Relaxed structures from a DFT study of the etch step (*N)(*O)2SiF + H2O(g) → (*N)(*O)SiF(OH) + *OH (H2O breaking the Si-O back bond) on amorphous Si2N2O with 1.7 NH2, 3.4 OH and 3.4 NH per nm²

They can include metastable forms, forms that only their symmetry keeps from distorting, and reference structures, such as a clean host or a free molecule. Many lattices were held, and may come from another functional. Learned potentials proposed many of the starting structures, and made any amorphous part.

A slab (1 F, 24 H, 37 N, 19 O and 35 Si atoms), relaxed in r2SCAN+rVV10 with the first 43 atoms held:
116
Lattice="10.922 0 0 0.0679 10.7905 0 0 0 25" pbc="T T F"
H 0.708 9.594 6
H 10.115 7.177 6.79
N 0.896 10.101 6.853
H 7.609 5.787 6.981
H 4.85 7.588 7.139
H 3.106 3.447 7.18
H 0.412 4.178 7.151
H 6.426 8.573 7.28
H 3.903 5.499 7.486
H 7.761 3.693 7.649
O 9.733 1.228 7.785
H 4.053 0.94 7.923
N 7.094 8.241 7.956
Si 10.594 10.637 7.956
N 2.712 3.195 8.079
Si 4.576 6.609 8.206
Si 7.427 6.565 8.23
Si 10.137 7.73 8.165
N 9.49 9.339 8.226
N 7.232 0.273 8.261
Si 1.631 9.395 8.302
H 3.095 9.39 8.338
N 7.762 3.069 8.437
Si 1.142 3.917 8.402
H 6.286 0.528 8.525
Si 8.35 1.501 8.583
N 0.922 7.84 8.628
Si 3.59 1.934 8.909
Si 7.85 9.495 8.861
N 6.018 6.035 9.082
N 8.939 6.819 9.06
N 0.775 10.541 9.269
N 3.588 7.161 9.469
O 0.424 2.97 9.571
N 1.164 5.246 9.554
Si 1.85 6.815 9.665
O 4.874 2.335 9.835
O 2.588 1.441 10.069
Si 8.107 3.356 10.133
N 8.503 1.684 10.305
N 9.365 4.446 10.44
Si 9.002 6.091 10.548
Si 0.161 4.258 10.594
Si 1.458 0.439 10.609
N 7.653 9.661 10.612
Si 6.161 5.466 10.727
N 6.686 3.829 10.955
Si 3.831 7.173 11.186
Si 7.767 0.54 11.258
Si 5.555 2.579 11.296
O 10.337 6.609 11.288
N 2.1 7.255 11.346
O 2.45 10.03 11.265
N 7.522 6.309 11.382
O 4.795 5.89 11.497
N 0.44 1.04 11.894
N 6.258 1.115 11.968
O 4.387 8.37 12.137
Si 1.802 8.779 12.065
N 0.131 9.11 12.079
O 4.585 3.385 12.301
N 0.436 4.013 12.321
Si 7.961 9.206 12.317
N 8.798 10.727 12.538
Si 10.421 7.64 12.552
Si 10.467 10.617 12.688
Si 0.858 2.413 12.878
Si 7.999 6.405 13.022
N 8.821 7.909 12.972
N 2.474 2.219 13.343
Si 5.899 0.16 13.409
N 6.625 9.32 13.403
Si 3.699 3.362 13.633
Si 10.759 5.075 13.697
N 9.002 5.164 13.741
N 0.373 6.741 13.69
N 2.304 8.677 13.715
Si 3.978 8.961 13.659
N 4.308 10.666 13.747
O 3.199 4.793 14.187
O 10.932 2.146 14.278
N 6.859 6.419 14.273
O 10.714 10.48 14.32
Si 3.274 1.12 14.433
O 6.661 0.987 14.656
Si 6.44 8.069 14.687
Si 1.371 7.671 14.772
N 4.429 2.377 14.853
O 6.932 3.67 14.943
N 4.773 8.188 14.94
Si 7.768 5.068 14.992
Si 0.363 0.872 15.242
N 0.581 4.58 15.158
H 7.041 0.403 15.328
H 4.241 7.447 15.396
N 2.041 0.646 15.518
H 0.317 3.676 15.522
Si 2.212 5.006 15.508
H 10.786 9.109 15.482
Si 5.856 2.714 15.725
N 2.341 6.685 15.783
O 0.478 8.474 15.881
O 7.363 8.533 15.959
H 2.311 10.737 16.225
H 7.841 7.809 16.389
N 8.373 5.432 16.542
H 9.378 5.529 16.631
H 9.6 0.901 16.714
O 10.559 0.969 16.685
F 5.291 3.894 16.774
O 2.611 4.128 16.803
H 2.18 6.929 16.756
O 6.433 1.734 16.922
H 3.56 3.982 16.942
H 7.98 4.985 17.358
H 6.25 2.085 17.798

A slab (1 F, 24 H, 37 N, 19 O and 35 Si atoms), relaxed in r2SCAN+rVV10 with the first 43 atoms held:
116
Lattice="10.922 0 0 0.0679 10.7905 0 0 0 25" pbc="T T F"
H 0.708 9.594 6
H 10.115 7.177 6.79
N 0.896 10.101 6.853
H 7.609 5.787 6.981
H 4.85 7.588 7.139
H 3.106 3.447 7.18
H 0.412 4.178 7.151
H 6.426 8.573 7.28
H 3.903 5.499 7.486
H 7.761 3.693 7.649
O 9.733 1.228 7.785
H 4.053 0.94 7.923
N 7.094 8.241 7.956
Si 10.594 10.637 7.956
N 2.712 3.195 8.079
Si 4.576 6.609 8.206
Si 7.427 6.565 8.23
Si 10.137 7.73 8.165
N 9.49 9.339 8.226
N 7.232 0.273 8.261
Si 1.631 9.395 8.302
H 3.095 9.39 8.338
N 7.762 3.069 8.437
Si 1.142 3.917 8.402
H 6.286 0.528 8.525
Si 8.35 1.501 8.583
N 0.922 7.84 8.628
Si 3.59 1.934 8.909
Si 7.85 9.495 8.861
N 6.018 6.035 9.082
N 8.939 6.819 9.06
N 0.775 10.541 9.269
N 3.588 7.161 9.469
O 0.424 2.97 9.571
N 1.164 5.246 9.554
Si 1.85 6.815 9.665
O 4.874 2.335 9.835
O 2.588 1.441 10.069
Si 8.107 3.356 10.133
N 8.503 1.684 10.305
N 9.365 4.446 10.44
Si 9.002 6.091 10.548
Si 0.161 4.258 10.594
Si 1.454 0.442 10.61
N 7.656 9.659 10.615
Si 6.162 5.466 10.728
N 6.688 3.827 10.955
Si 3.833 7.175 11.189
Si 7.773 0.535 11.256
Si 5.567 2.568 11.286
O 10.335 6.611 11.289
N 2.103 7.259 11.347
O 2.447 10.036 11.275
N 7.523 6.308 11.383
O 4.792 5.885 11.495
N 0.422 1.039 11.885
N 6.267 1.109 11.966
O 4.398 8.366 12.147
Si 1.801 8.781 12.07
N 0.13 9.108 12.081
O 4.597 3.366 12.294
N 0.411 4.022 12.322
Si 7.962 9.209 12.327
N 8.795 10.731 12.546
Si 10.421 7.638 12.557
Si 10.465 10.614 12.694
Si 0.812 2.419 12.87
Si 7.996 6.41 13.027
N 8.82 7.91 12.974
N 2.441 2.227 13.295
Si 5.911 0.162 13.423
N 6.639 9.335 13.432
Si 3.648 3.385 13.574
Si 10.742 5.073 13.722
N 0.366 6.74 13.702
N 2.308 8.676 13.719
Si 3.982 8.968 13.664
N 4.307 10.683 13.736
N 8.981 5.164 13.769
O 3.167 4.828 14.095
O 10.896 2.144 14.266
N 6.836 6.43 14.256
O 10.713 10.472 14.322
Si 3.23 1.123 14.378
O 6.591 1.018 14.688
Si 6.447 8.07 14.719
O 6.797 3.707 14.836
Si 1.373 7.67 14.781
N 4.345 2.43 14.853
Si 7.7 5.069 14.987
N 4.777 8.222 14.964
N 0.624 4.557 15.14
Si 0.334 0.882 15.248
Si 5.972 2.407 15.286
H 4.24 7.49 15.429
N 2.028 0.677 15.49
Si 2.246 5.014 15.47
H 10.789 9.096 15.527
H 0.262 3.768 15.653
N 2.36 6.682 15.782
H 7.638 0.383 15.94
O 0.509 8.479 15.905
O 7.404 8.309 16.006
H 2.301 10.764 16.193
H 7.578 9.192 16.38
H 3.3 3.364 16.505
N 8.196 5.159 16.587
O 10.568 0.962 16.691
O 2.824 4.175 16.732
O 8.025 0.056 16.782
H 9.643 0.647 16.782
H 2.208 6.916 16.758
F 6.15 2.274 16.87
H 8.601 6.014 16.941
H 7.744 4.619 17.308
H 7.501 0.497 17.461

A slab (1 F, 24 H, 37 N, 19 O and 35 Si atoms), relaxed in r2SCAN+rVV10 with the first 43 atoms held:
116
Lattice="10.922 0 0 0.0679 10.7905 0 0 0 25" pbc="T T F"
H 0.708 9.594 6
H 10.115 7.177 6.79
N 0.896 10.101 6.853
H 7.609 5.787 6.981
H 4.85 7.588 7.139
H 3.106 3.447 7.18
H 0.412 4.178 7.151
H 6.426 8.573 7.28
H 3.903 5.499 7.486
H 7.761 3.693 7.649
O 9.733 1.228 7.785
H 4.053 0.94 7.923
N 7.094 8.241 7.956
Si 10.594 10.637 7.956
N 2.712 3.195 8.079
Si 4.576 6.609 8.206
Si 7.427 6.565 8.23
Si 10.137 7.73 8.165
N 9.49 9.339 8.226
N 7.232 0.273 8.261
Si 1.631 9.395 8.302
H 3.095 9.39 8.338
N 7.762 3.069 8.437
Si 1.142 3.917 8.402
H 6.286 0.528 8.525
Si 8.35 1.501 8.583
N 0.922 7.84 8.628
Si 3.59 1.934 8.909
Si 7.85 9.495 8.861
N 6.018 6.035 9.082
N 8.939 6.819 9.06
N 0.775 10.541 9.269
N 3.588 7.161 9.469
O 0.424 2.97 9.571
N 1.164 5.246 9.554
Si 1.85 6.815 9.665
O 4.874 2.335 9.835
O 2.588 1.441 10.069
Si 8.107 3.356 10.133
N 8.503 1.684 10.305
N 9.365 4.446 10.44
Si 9.002 6.091 10.548
Si 0.161 4.258 10.594
Si 1.456 0.44 10.61
N 7.655 9.656 10.61
Si 6.163 5.465 10.729
N 6.687 3.827 10.955
Si 3.832 7.172 11.189
Si 7.771 0.533 11.252
Si 5.569 2.565 11.286
O 10.337 6.607 11.289
N 2.102 7.255 11.347
O 2.451 10.035 11.272
N 7.523 6.306 11.39
O 4.792 5.882 11.496
N 0.428 1.039 11.887
N 6.265 1.104 11.956
O 4.394 8.365 12.145
Si 1.805 8.78 12.069
N 0.135 9.106 12.075
O 4.607 3.356 12.31
N 0.414 4.019 12.323
Si 7.963 9.208 12.319
N 8.798 10.728 12.535
Si 10.425 7.638 12.553
Si 10.466 10.611 12.686
Si 0.817 2.417 12.872
Si 8 6.414 13.035
N 8.825 7.913 12.971
N 2.444 2.229 13.311
Si 5.917 0.166 13.425
N 6.632 9.333 13.41
Si 3.658 3.379 13.59
Si 10.745 5.072 13.72
N 0.366 6.74 13.702
N 2.311 8.676 13.719
Si 3.986 8.97 13.663
N 4.308 10.684 13.741
N 8.983 5.162 13.77
O 3.178 4.825 14.105
O 10.895 2.142 14.267
N 6.86 6.449 14.286
O 10.717 10.464 14.313
Si 3.231 1.12 14.393
O 6.601 1.013 14.673
Si 6.456 8.098 14.714
Si 1.375 7.669 14.779
N 4.348 2.426 14.878
O 6.786 3.72 14.87
Si 7.713 5.07 14.997
N 4.783 8.224 14.961
N 0.625 4.558 15.142
Si 0.323 0.874 15.242
Si 5.991 2.384 15.277
H 4.254 7.48 15.417
N 2.017 0.672 15.499
Si 2.248 5.013 15.471
H 10.788 9.091 15.514
H 0.276 3.75 15.633
N 2.359 6.681 15.782
O 0.506 8.477 15.903
O 7.41 8.421 15.989
H 2.285 10.741 16.186
H 7.528 9.335 16.299
H 3.324 3.376 16.49
N 8.246 5.146 16.588
O 10.539 0.949 16.681
O 2.822 4.169 16.734
H 9.607 0.678 16.786
H 2.21 6.918 16.758
F 6.19 2.224 16.87
H 8.731 5.968 16.918
H 7.317 0.774 17.184
O 7.983 0.071 17.256
H 7.76 4.664 17.328
H 8.09 10.632 18.191

A slab (1 F, 24 H, 37 N, 19 O and 35 Si atoms), relaxed in r2SCAN+rVV10 with the first 43 atoms held:
116
Lattice="10.922 0 0 0.0679 10.7905 0 0 0 25" pbc="T T F"
H 0.708 9.594 6
H 10.115 7.177 6.79
N 0.896 10.101 6.853
H 7.609 5.787 6.981
H 4.85 7.588 7.139
H 3.106 3.447 7.18
H 0.412 4.178 7.151
H 6.426 8.573 7.28
H 3.903 5.499 7.486
H 7.761 3.693 7.649
O 9.733 1.228 7.785
H 4.053 0.94 7.923
N 7.094 8.241 7.956
Si 10.594 10.637 7.956
N 2.712 3.195 8.079
Si 4.576 6.609 8.206
Si 7.427 6.565 8.23
Si 10.137 7.73 8.165
N 9.49 9.339 8.226
N 7.232 0.273 8.261
Si 1.631 9.395 8.302
H 3.095 9.39 8.338
N 7.762 3.069 8.437
Si 1.142 3.917 8.402
H 6.286 0.528 8.525
Si 8.35 1.501 8.583
N 0.922 7.84 8.628
Si 3.59 1.934 8.909
Si 7.85 9.495 8.861
N 6.018 6.035 9.082
N 8.939 6.819 9.06
N 0.775 10.541 9.269
N 3.588 7.161 9.469
O 0.424 2.97 9.571
N 1.164 5.246 9.554
Si 1.85 6.815 9.665
O 4.874 2.335 9.835
O 2.588 1.441 10.069
Si 8.107 3.356 10.133
N 8.503 1.684 10.305
N 9.365 4.446 10.44
Si 9.002 6.091 10.548
Si 0.161 4.258 10.594
Si 1.455 0.442 10.609
N 7.656 9.655 10.614
Si 6.159 5.464 10.727
N 6.687 3.827 10.955
Si 3.832 7.179 11.189
Si 7.771 0.534 11.254
Si 5.567 2.564 11.289
O 10.334 6.609 11.292
N 2.102 7.259 11.347
O 2.447 10.035 11.272
N 7.521 6.307 11.383
O 4.793 5.89 11.497
N 0.427 1.041 11.885
N 6.265 1.102 11.958
O 4.392 8.374 12.145
Si 1.799 8.782 12.068
N 0.128 9.109 12.078
O 4.612 3.364 12.315
N 0.419 4.018 12.322
Si 7.964 9.212 12.328
N 8.798 10.73 12.539
Si 10.42 7.64 12.556
Si 10.467 10.617 12.694
Si 0.826 2.413 12.872
Si 7.995 6.408 13.022
N 8.819 7.909 12.977
N 2.453 2.229 13.311
Si 5.921 0.18 13.442
N 6.639 9.338 13.432
Si 3.664 3.382 13.597
Si 10.752 5.071 13.708
N 0.366 6.739 13.698
N 2.304 8.682 13.718
Si 3.977 8.982 13.662
N 8.984 5.157 13.759
N 4.311 10.691 13.753
O 3.166 4.825 14.108
O 10.902 2.152 14.266
N 6.847 6.434 14.267
O 10.729 10.478 14.316
Si 3.235 1.129 14.409
O 6.609 1.045 14.668
Si 6.434 8.083 14.694
Si 1.366 7.677 14.778
N 4.354 2.437 14.887
O 6.792 3.747 14.978
Si 7.732 5.083 14.993
N 4.771 8.216 14.951
N 0.6 4.576 15.159
Si 0.315 0.889 15.265
Si 5.99 2.386 15.329
H 4.233 7.482 15.412
N 2.016 0.695 15.511
H 0.326 3.684 15.547
Si 2.238 5.02 15.475
H 10.801 9.131 15.494
N 2.345 6.688 15.782
O 0.472 8.471 15.887
O 7.363 8.456 16.002
H 2.226 0.045 16.262
H 7.775 7.682 16.42
H 3.308 3.381 16.511
N 8.32 5.406 16.556
H 9.32 5.552 16.644
O 10.532 0.984 16.686
O 2.802 4.176 16.738
H 2.212 6.931 16.76
H 7.931 10.022 16.761
H 9.618 0.62 16.864
F 6.15 2.195 16.909
H 7.464 0.642 17.244
O 8.184 0.001 17.269
H 7.969 4.886 17.349

A slab (1 F, 24 H, 37 N, 19 O and 35 Si atoms), relaxed in r2SCAN+rVV10 with the first 43 atoms held:
116
Lattice="10.922 0 0 0.0679 10.7905 0 0 0 25" pbc="T T F"
H 0.708 9.594 6
H 10.115 7.177 6.79
N 0.896 10.101 6.853
H 7.609 5.787 6.981
H 4.85 7.588 7.139
H 3.106 3.447 7.18
H 0.412 4.178 7.151
H 6.426 8.573 7.28
H 3.903 5.499 7.486
H 7.761 3.693 7.649
O 9.733 1.228 7.785
H 4.053 0.94 7.923
N 7.094 8.241 7.956
Si 10.594 10.637 7.956
N 2.712 3.195 8.079
Si 4.576 6.609 8.206
Si 7.427 6.565 8.23
Si 10.137 7.73 8.165
N 9.49 9.339 8.226
N 7.232 0.273 8.261
Si 1.631 9.395 8.302
H 3.095 9.39 8.338
N 7.762 3.069 8.437
Si 1.142 3.917 8.402
H 6.286 0.528 8.525
Si 8.35 1.501 8.583
N 0.922 7.84 8.628
Si 3.59 1.934 8.909
Si 7.85 9.495 8.861
N 6.018 6.035 9.082
N 8.939 6.819 9.06
N 0.775 10.541 9.269
N 3.588 7.161 9.469
O 0.424 2.97 9.571
N 1.164 5.246 9.554
Si 1.85 6.815 9.665
O 4.874 2.335 9.835
O 2.588 1.441 10.069
Si 8.107 3.356 10.133
N 8.503 1.684 10.305
N 9.365 4.446 10.44
Si 9.002 6.091 10.548
Si 0.161 4.258 10.594
Si 1.456 0.442 10.609
N 7.674 9.661 10.609
Si 6.159 5.466 10.728
N 6.685 3.828 10.956
Si 3.828 7.181 11.188
Si 7.762 0.537 11.253
Si 5.555 2.573 11.297
O 10.34 6.606 11.286
N 2.097 7.259 11.346
O 2.449 10.038 11.271
N 7.521 6.311 11.378
O 4.797 5.902 11.501
N 0.437 1.044 11.897
N 6.253 1.099 11.951
O 4.365 8.387 12.139
Si 1.804 8.785 12.069
N 0.129 9.115 12.074
O 4.586 3.39 12.299
N 0.431 4.012 12.324
Si 7.955 9.194 12.31
Si 10.422 7.642 12.546
N 8.783 10.734 12.56
Si 10.465 10.617 12.69
Si 0.864 2.413 12.884
Si 7.99 6.406 13.02
N 8.824 7.906 12.965
N 2.483 2.222 13.349
Si 5.92 0.14 13.416
N 6.603 9.28 13.36
Si 3.694 3.381 13.628
Si 10.741 5.081 13.69
N 8.985 5.16 13.741
N 0.366 6.747 13.692
N 2.3 8.689 13.723
Si 3.978 8.973 13.67
N 4.332 10.681 13.784
O 3.172 4.799 14.196
O 0.027 2.139 14.291
N 6.853 6.43 14.27
O 10.715 10.478 14.319
H 7.703 0.823 14.462
Si 3.299 1.144 14.453
O 6.751 0.866 14.648
Si 6.439 8.08 14.688
Si 1.364 7.677 14.776
N 4.434 2.427 14.869
N 4.769 8.193 14.945
Si 7.769 5.111 15.019
O 6.886 3.744 15.051
Si 0.38 0.856 15.243
N 0.544 4.587 15.154
H 4.246 7.449 15.403
N 2.063 0.635 15.521
H 0.273 3.682 15.51
Si 2.171 5.006 15.512
H 10.744 9.083 15.533
N 2.324 6.682 15.792
Si 5.726 2.922 15.86
O 0.483 8.478 15.899
O 7.36 8.516 15.964
H 2.334 10.654 16.15
H 7.831 7.778 16.38
N 8.411 5.509 16.545
O 10.468 0.912 16.629
H 9.417 5.628 16.6
H 6.583 1.082 16.674
O 2.501 4.105 16.814
F 5.153 4.121 16.805
H 2.154 6.928 16.763
O 6.218 1.906 17.016
H 3.433 4.04 17.067
H 0.014 1.169 17.427
H 8.058 5.054 17.376

A slab (1 F, 24 H, 37 N, 19 O and 35 Si atoms), relaxed in r2SCAN+rVV10 with the first 43 atoms held:
116
Lattice="10.922 0 0 0.0679 10.7905 0 0 0 25" pbc="T T F"
H 0.708 9.594 6
H 10.115 7.177 6.79
N 0.896 10.101 6.853
H 7.609 5.787 6.981
H 4.85 7.588 7.139
H 3.106 3.447 7.18
H 0.412 4.178 7.151
H 6.426 8.573 7.28
H 3.903 5.499 7.486
H 7.761 3.693 7.649
O 9.733 1.228 7.785
H 4.053 0.94 7.923
N 7.094 8.241 7.956
Si 10.594 10.637 7.956
N 2.712 3.195 8.079
Si 4.576 6.609 8.206
Si 7.427 6.565 8.23
Si 10.137 7.73 8.165
N 9.49 9.339 8.226
N 7.232 0.273 8.261
Si 1.631 9.395 8.302
H 3.095 9.39 8.338
N 7.762 3.069 8.437
Si 1.142 3.917 8.402
H 6.286 0.528 8.525
Si 8.35 1.501 8.583
N 0.922 7.84 8.628
Si 3.59 1.934 8.909
Si 7.85 9.495 8.861
N 6.018 6.035 9.082
N 8.939 6.819 9.06
N 0.775 10.541 9.269
N 3.588 7.161 9.469
O 0.424 2.97 9.571
N 1.164 5.246 9.554
Si 1.85 6.815 9.665
O 4.874 2.335 9.835
O 2.588 1.441 10.069
Si 8.107 3.356 10.133
N 8.503 1.684 10.305
N 9.365 4.446 10.44
Si 9.002 6.091 10.548
Si 0.161 4.258 10.594
Si 1.464 0.435 10.605
N 7.643 9.653 10.603
Si 6.156 5.45 10.727
N 6.68 3.817 10.953
Si 7.763 0.531 11.241
Si 3.836 7.155 11.182
Si 5.567 2.552 11.307
O 10.352 6.598 11.272
N 2.109 7.253 11.345
O 2.469 10.031 11.252
N 7.516 6.285 11.412
O 4.778 5.848 11.491
N 0.436 1.035 11.88
N 6.278 1.1 11.966
O 4.419 8.349 12.116
Si 1.824 8.783 12.058
N 0.154 9.111 12.054
N 0.449 4.016 12.305
Si 7.962 9.216 12.313
O 4.681 3.288 12.438
Si 10.446 7.64 12.527
N 8.801 10.733 12.51
Si 10.461 10.606 12.653
Si 0.834 2.411 12.862
N 8.845 7.922 12.924
Si 8.016 6.416 13.044
N 2.446 2.209 13.318
Si 5.906 0.191 13.442
N 6.642 9.359 13.411
Si 4.019 8.958 13.633
Si 3.715 3.285 13.715
Si 10.85 5.096 13.669
N 0.436 6.757 13.658
N 2.338 8.689 13.703
N 4.284 10.671 13.702
N 9.105 5.246 13.766
O 10.869 2.142 14.243
O 3.288 4.758 14.21
O 10.654 10.452 14.29
Si 3.141 1.042 14.401
N 7.059 6.57 14.445
O 6.524 0.996 14.748
Si 1.414 7.677 14.753
Si 6.498 8.207 14.768
N 4.815 8.187 14.907
N 4.226 2.285 15.029
N 0.685 4.564 15.11
Si 0.246 0.861 15.221
H 7.93 3.431 15.227
Si 8.259 5.585 15.267
H 4.298 7.47 15.409
H 10.836 9.14 15.384
N 1.911 0.604 15.494
H 0.38 3.686 15.503
Si 2.297 5.015 15.515
N 2.372 6.695 15.775
O 0.453 8.46 15.828
Si 5.509 1.575 15.893
O 7.765 4.138 15.866
O 7.318 8.765 16.057
H 9.714 7.103 16.331
H 2.208 10.763 16.255
O 10.405 0.961 16.638
N 8.988 6.423 16.557
H 7.799 8.084 16.559
F 4.833 0.346 16.652
H 9.466 0.752 16.669
H 3.308 3.421 16.654
H 6.719 3.206 16.838
O 2.786 4.217 16.834
H 2.299 6.967 16.75
O 6.206 2.409 17.064
H 9.299 5.861 17.34

A slab (1 F, 24 H, 37 N, 19 O and 35 Si atoms), relaxed in r2SCAN+rVV10 with the first 43 atoms held:
116
Lattice="10.922 0 0 0.0679 10.7905 0 0 0 25" pbc="T T F"
H 0.708 9.594 6
H 10.115 7.177 6.79
N 0.896 10.101 6.853
H 7.609 5.787 6.981
H 4.85 7.588 7.139
H 3.106 3.447 7.18
H 0.412 4.178 7.151
H 6.426 8.573 7.28
H 3.903 5.499 7.486
H 7.761 3.693 7.649
O 9.733 1.228 7.785
H 4.053 0.94 7.923
N 7.094 8.241 7.956
Si 10.594 10.637 7.956
N 2.712 3.195 8.079
Si 4.576 6.609 8.206
Si 7.427 6.565 8.23
Si 10.137 7.73 8.165
N 9.49 9.339 8.226
N 7.232 0.273 8.261
Si 1.631 9.395 8.302
H 3.095 9.39 8.338
N 7.762 3.069 8.437
Si 1.142 3.917 8.402
H 6.286 0.528 8.525
Si 8.35 1.501 8.583
N 0.922 7.84 8.628
Si 3.59 1.934 8.909
Si 7.85 9.495 8.861
N 6.018 6.035 9.082
N 8.939 6.819 9.06
N 0.775 10.541 9.269
N 3.588 7.161 9.469
O 0.424 2.97 9.571
N 1.164 5.246 9.554
Si 1.85 6.815 9.665
O 4.874 2.335 9.835
O 2.588 1.441 10.069
Si 8.107 3.356 10.133
N 8.503 1.684 10.305
N 9.365 4.446 10.44
Si 9.002 6.091 10.548
Si 0.161 4.258 10.594
Si 1.462 0.437 10.604
N 7.649 9.646 10.597
Si 6.161 5.451 10.732
N 6.682 3.816 10.949
Si 7.77 0.521 11.233
Si 3.839 7.15 11.178
O 2.467 10.03 11.245
Si 5.574 2.55 11.297
O 10.353 6.597 11.276
N 2.11 7.249 11.343
N 7.521 6.273 11.434
O 4.776 5.84 11.489
N 0.434 1.034 11.881
N 6.276 1.09 11.938
Si 1.825 8.781 12.048
O 4.435 8.347 12.096
N 0.157 9.108 12.068
N 0.435 4.025 12.312
Si 7.964 9.201 12.305
O 4.69 3.282 12.431
Si 10.447 7.634 12.537
N 8.8 10.722 12.506
Si 10.459 10.604 12.658
Si 0.824 2.419 12.856
N 8.846 7.913 12.93
Si 8.011 6.4 13.084
N 2.442 2.216 13.298
Si 5.905 0.176 13.395
N 6.629 9.351 13.381
Si 4.038 8.956 13.61
Si 3.708 3.291 13.69
Si 10.834 5.094 13.7
N 0.442 6.758 13.673
N 2.363 8.681 13.681
N 4.285 10.676 13.68
N 9.1 5.262 13.853
O 10.872 2.156 14.238
O 3.283 4.76 14.192
O 10.643 10.468 14.301
Si 3.133 1.039 14.367
N 7.07 6.611 14.486
O 6.534 0.971 14.699
Si 1.459 7.673 14.737
Si 6.498 8.237 14.782
N 4.813 8.218 14.912
N 4.22 2.286 15.01
N 0.698 4.557 15.122
Si 0.248 0.886 15.215
H 10.972 9.218 15.344
Si 8.344 5.761 15.386
H 4.305 7.491 15.408
N 1.916 0.599 15.469
Si 2.307 5.008 15.511
H 0.335 3.738 15.585
Si 5.541 1.596 15.801
N 2.4 6.684 15.773
O 0.571 8.534 15.812
H 9.967 7.405 16.092
O 7.265 8.831 16.081
H 2.189 10.679 16.165
H 7.384 3.839 16.283
O 7.959 4.61 16.428
N 9.181 6.846 16.415
H 7.981 8.235 16.41
O 10.435 0.992 16.647
H 3.232 3.338 16.56
H 9.476 0.909 16.66
H 2.318 6.97 16.743
F 4.922 0.478 16.752
O 6.425 2.563 16.763
O 2.83 4.186 16.81
H 9.412 6.447 17.315
H 6.066 2.821 17.616

A slab (1 F, 24 H, 37 N, 19 O and 35 Si atoms), relaxed in r2SCAN+rVV10 with the first 43 atoms held:
116
Lattice="10.922 0 0 0.0679 10.7905 0 0 0 25" pbc="T T F"
H 0.708 9.594 6
H 10.115 7.177 6.79
N 0.896 10.101 6.853
H 7.608 5.787 6.981
H 4.85 7.588 7.139
H 3.106 3.447 7.18
H 0.412 4.178 7.15
H 6.426 8.573 7.28
H 3.903 5.499 7.486
H 7.761 3.693 7.649
O 9.733 1.228 7.785
H 4.053 0.94 7.923
N 7.094 8.241 7.956
Si 10.594 10.637 7.956
N 2.712 3.195 8.079
Si 4.576 6.609 8.206
Si 7.427 6.565 8.23
Si 10.137 7.73 8.165
N 9.49 9.339 8.226
N 7.232 0.273 8.261
Si 1.631 9.395 8.302
H 3.095 9.39 8.338
N 7.762 3.068 8.436
Si 1.142 3.917 8.402
H 6.286 0.528 8.525
Si 8.35 1.5 8.583
N 0.922 7.84 8.628
Si 3.59 1.934 8.909
Si 7.85 9.495 8.861
N 6.018 6.035 9.082
N 8.939 6.819 9.06
N 0.775 10.541 9.269
N 3.588 7.161 9.469
O 0.424 2.97 9.571
N 1.164 5.246 9.554
Si 1.85 6.815 9.665
O 4.874 2.335 9.835
O 2.588 1.441 10.069
Si 8.107 3.356 10.133
N 8.503 1.684 10.304
N 9.365 4.446 10.44
Si 9.002 6.091 10.548
Si 0.161 4.258 10.594
Si 1.455 0.443 10.609
N 7.68 9.66 10.609
Si 6.159 5.467 10.728
N 6.685 3.828 10.957
Si 3.827 7.184 11.189
Si 7.763 0.536 11.251
Si 5.554 2.574 11.296
O 10.34 6.607 11.283
N 2.096 7.261 11.345
O 2.448 10.039 11.271
N 7.522 6.31 11.38
O 4.798 5.905 11.502
N 0.438 1.044 11.898
N 6.25 1.096 11.945
O 4.36 8.389 12.143
Si 1.804 8.785 12.07
N 0.129 9.115 12.077
O 4.584 3.387 12.299
N 0.431 4.011 12.324
Si 7.957 9.192 12.309
Si 10.425 7.639 12.547
N 8.782 10.736 12.563
Si 10.468 10.618 12.692
Si 0.861 2.414 12.887
Si 7.992 6.405 13.022
N 8.826 7.906 12.966
Si 5.912 0.137 13.406
N 2.481 2.22 13.354
N 6.6 9.276 13.351
Si 3.693 3.381 13.629
Si 10.745 5.076 13.694
N 8.988 5.159 13.747
N 0.372 6.74 13.686
N 2.296 8.69 13.725
Si 3.973 8.975 13.676
N 4.33 10.684 13.794
O 3.176 4.803 14.195
O 0.013 2.141 14.287
N 6.856 6.433 14.272
O 10.717 10.484 14.323
H 7.713 0.848 14.356
Si 3.293 1.149 14.467
O 6.777 0.859 14.621
Si 6.441 8.084 14.682
Si 1.363 7.674 14.775
N 4.436 2.432 14.872
N 4.773 8.194 14.947
Si 7.772 5.117 15.026
O 6.887 3.749 15.062
N 0.556 4.584 15.155
Si 0.377 0.869 15.254
H 4.248 7.453 15.41
N 2.055 0.663 15.537
H 0.275 3.699 15.55
Si 2.18 5.011 15.516
H 10.759 9.096 15.485
N 2.329 6.688 15.792
Si 5.725 2.925 15.865
O 0.456 8.466 15.881
O 7.374 8.532 15.949
H 2.264 0.011 16.285
H 7.823 7.79 16.383
H 6.508 1.032 16.586
N 8.408 5.518 16.553
H 9.409 5.669 16.612
O 10.577 0.948 16.697
H 9.636 0.767 16.765
O 2.516 4.119 16.818
F 5.174 4.104 16.84
H 2.162 6.935 16.763
O 6.231 1.867 16.982
H 3.442 4.059 17.089
H 8.066 5.056 17.384
